1. ZrTa7C4 (#156): r2SCAN meta-GGA (remark: doubtful) excess enthalpy over a mechanical mixture of P-3m1 Zr2C and P-3m1 Ta2C 15.26 meV atom⁻¹